{"formula": "gas-phase dissociative electron attachment e⁻ + MoO2Me → MoO2⁻ + CH3", "xc": "B2GP-PLYP-D3(BJ)//ωB97X-D3(BJ)", "remark": "not checked against measurements", "0 K thermochemical threshold energy [eV]": 1.15}
{"formula": "SiH3⁺ + YCl2 + 2e⁻ fragmentation channel of gas-phase Y(SiH3)Cl2 under electron impact", "xc": "CCSD(T)//ωB97X-D3(BJ)", "remark": "not checked against measurements", "0 K thermochemical threshold energy [eV]": 10.56}
{"formula": "the gas-phase dissociative ionization e⁻ + InMe2(acac) → InMe2⁺ + acac + 2 e⁻", "case": "acac: acetylacetonato", "xc": "PBE0-D3(BJ)//ωB97X-D3(BJ)", "remark": "not checked against measurements", "0 K thermochemical threshold energy [eV]": 9.79}
{"formula": "the gas-phase dissociative ionization e⁻ + BrF2 → BrF + F⁺ + 2 e⁻", "xc": "r2SCAN-D4//ωB97X-D3(BJ)", "remark": "not checked against measurements", "0 K thermochemical threshold energy [eV]": 19.24}
{"formula": "gas-phase ion-pair formation e⁻ + HfCp2Cl2 → HfCpCl2⁺ + Cp⁻ + e⁻", "xc": "B2GP-PLYP-D3(BJ)//ωB97X-D3(BJ)", "remark": "not checked against measurements", "0 K thermochemical threshold energy [eV]": 9.06}
{"formula": "dissociative electron ionisation of an isolated AlH3 molecule into AlH2⁺, atomic hydrogen and 2 outgoing electrons", "xc": "CCSD(T)//ωB97X-D3(BJ)", "remark": "not checked against measurements", "0 K thermochemical threshold energy [eV]": 10.69}
{"formula": "gas-phase reaction e + (AlF3)2 → AlF3⁺ + AlF3 + 2e (dissociative ionisation)", "xc": "PBE0-D3(BJ)//ωB97X-D3(BJ)", "remark": "not checked against measurements", "0 K thermochemical threshold energy [eV]": 16.03}
{"formula": "gas-phase ion-pair formation e⁻ + SiEtCl3 → SiEtCl2⁺ + Cl⁻ + e⁻", "xc": "r2SCAN-D4//ωB97X-D3(BJ)", "remark": "not checked against measurements", "0 K thermochemical threshold energy [eV]": 8.35}
{"formula": "Cl-loss channel forming MoF3Cl2⁻ in DEA to gaseous MoF3Cl3", "xc": "ωB97M-V//ωB97X-D3(BJ)", "remark": "not checked against measurements; unsure, as CCSD(T) disagrees", "0 K thermochemical threshold energy [eV]": -2.47}
{"formula": "the gas-phase dissociative ionization e⁻ + GeCl2(NH2) → GeCl2 + NH2⁺ + 2 e⁻", "xc": "r2SCAN-D4//ωB97X-D3(BJ)", "remark": "not checked against measurements", "0 K thermochemical threshold energy [eV]": 12.75}
{"formula": "H-loss channel forming AlHBr⁻ in DEA to gaseous AlH2Br", "xc": "CCSD(T)//ωB97X-D3(BJ)", "remark": "not checked against measurements", "0 K thermochemical threshold energy [eV]": 1.81}
{"formula": "gas-phase dissociative electron attachment e⁻ + SiMe3(OEt) → SiMe3⁻ + OEt", "xc": "B2GP-PLYP-D3(BJ)//ωB97X-D3(BJ)", "remark": "not checked against measurements; a structure keeps a stray imaginary mode", "0 K thermochemical threshold energy [eV]": 4.25}
{"formula": "reaction PH2(SH)(g) + e⁻ → PH2(g) + SH⁻(g)", "xc": "B2GP-PLYP-D3(BJ)//ωB97X-D3(BJ)", "remark": "not checked against measurements", "0 K thermochemical threshold energy [eV]": 0.53}
{"formula": "the gas-phase dissociative ionization e⁻ + PtOBr → PtBr + O⁺ + 2 e⁻", "xc": "r2SCAN-D4//ωB97X-D3(BJ)", "remark": "not checked against measurements; a ground state's spin is unsure", "0 K thermochemical threshold energy [eV]": 18.36}
{"formula": "the gas-phase ion-pair formation e⁻ + SnOF2 → SnF2⁺ + O⁻ + e⁻", "xc": "ωB97M-V//ωB97X-D3(BJ)", "remark": "not checked against measurements; unsure, as CCSD(T) disagrees", "0 K thermochemical threshold energy [eV]": 11.39}
{"formula": "the gas-phase dissociative electron attachment e⁻ + TaH2F2 → TaH2F⁻ + F", "xc": "r2SCAN-D4//ωB97X-D3(BJ)", "remark": "not checked against measurements; a ground state's spin is unsure", "0 K thermochemical threshold energy [eV]": 5.97}
{"formula": "process e⁻ + TeH(SiH3) → TeH⁻ + SiH3 (DEA, gas phase)", "xc": "r2SCAN-D4//ωB97X-D3(BJ)", "remark": "not checked against measurements", "0 K thermochemical threshold energy [eV]": 0.53}
{"formula": "electron-impact ion-pair formation from gas-phase TaCl4Br giving TaCl3Br⁺ and Cl⁻", "xc": "PBE0-D3(BJ)//ωB97X-D3(BJ)", "remark": "not checked against measurements", "0 K thermochemical threshold energy [eV]": 7.16}
{"formula": "the gas-phase dissociative electron attachment e⁻ + B(OiPr)3 → B(OiPr)2⁻ + OiPr", "xc": "r2SCAN-D4//ωB97X-D3(BJ)", "remark": "not checked against measurements", "0 K thermochemical threshold energy [eV]": 5.17}
{"formula": "gas-phase ion-pair formation e⁻ + Ru(EtCp) → Ru⁺ + EtCp⁻ + e⁻", "xc": "B2GP-PLYP-D3(BJ)//ωB97X-D3(BJ)", "remark": "not checked against measurements; an atom's spin-orbit lowering may be too small", "0 K thermochemical threshold energy [eV]": 8.86}
{"formula": "e + WF(OH) → OH + WF+ + 2e (dissociative ionization, gas phase)", "xc": "ωB97M-V//ωB97X-D3(BJ)", "remark": "not checked against measurements; a ground state's spin is unsure", "0 K thermochemical threshold energy [eV]": 13.57}
{"formula": "gas-phase ion-pair formation e⁻ + PMe2 → PMe⁺ + CH3⁻ + e⁻", "xc": "r2SCAN-D4//ωB97X-D3(BJ)", "remark": "not checked against measurements", "0 K thermochemical threshold energy [eV]": 11.81}
{"formula": "dissociative electron ionisation of an isolated PI3 molecule into PI2⁺, atomic iodine and 2 outgoing electrons", "xc": "B2GP-PLYP-D3(BJ)//ωB97X-D3(BJ)", "remark": "not checked against measurements", "0 K thermochemical threshold energy [eV]": 9.91}
{"formula": "the gas-phase dissociative ionization e⁻ + PtH2 → PtH + H⁺ + 2 e⁻", "xc": "r2SCAN-D4//ωB97X-D3(BJ)", "remark": "not checked against measurements; includes a large, rough spin-orbit shift", "0 K thermochemical threshold energy [eV]": 16.81}
{"formula": "gas-phase dissociative electron attachment e⁻ + SnMe(OMe)2 → SnMe(OMe)⁻ + OCH3", "xc": "B2GP-PLYP-D3(BJ)//ωB97X-D3(BJ)", "remark": "not checked against measurements", "0 K thermochemical threshold energy [eV]": 1.17}
{"formula": "process e⁻ + W(C2H4)(CO)4 → W(C2H4)(CO)3⁻ + CO (DEA, gas phase)", "xc": "B2GP-PLYP-D3(BJ)//ωB97X-D3(BJ)", "remark": "not checked against measurements", "0 K thermochemical threshold energy [eV]": 0.11}
{"formula": "gas-phase ion-pair formation e⁻ + InH2(NEt2) → InH2⁻ + NEt2⁺ (rearranged) + e⁻", "xc": "PBE0-D3(BJ)//ωB97X-D3(BJ)", "remark": "not checked against measurements", "0 K thermochemical threshold energy [eV]": 6.36}
{"formula": "the gas-phase dissociative electron attachment e⁻ + CoF(CO) → Co(CO)⁻ + F", "xc": "PBE0-D3(BJ)//ωB97X-D3(BJ)", "remark": "not checked against measurements", "0 K thermochemical threshold energy [eV]": 4.68}
{"formula": "gas-phase ion-pair formation e⁻ + Se(OH)(OiPr) → Se(OH)⁻ + OiPr⁺ (rearranged) + e⁻", "xc": "PBE0-D3(BJ)//ωB97X-D3(BJ)", "remark": "not checked against measurements", "0 K thermochemical threshold energy [eV]": 6.37}
{"formula": "gas-phase dissociative electron attachment e⁻ + Mo(OEt) → Mo⁻ + OEt", "xc": "CCSD(T)//ωB97X-D3(BJ)", "remark": "not checked against measurements; a structure keeps a stray imaginary mode", "0 K thermochemical threshold energy [eV]": 2.36}
{"formula": "dissociative electron capture by gaseous GeHI3 to give GeI3 + H⁻", "xc": "PBE0-D3(BJ)//ωB97X-D3(BJ)", "remark": "not checked against measurements", "0 K thermochemical threshold energy [eV]": 2.22}
{"formula": "appearance of Cl⁺ from gaseous Sn(SiCl3)Cl3 under electron impact (co-products: Sn(SiCl3)Cl2 + 2 e⁻)", "xc": "B2GP-PLYP-D3(BJ)//ωB97X-D3(BJ)", "remark": "not checked against measurements", "0 K thermochemical threshold energy [eV]": 16.46}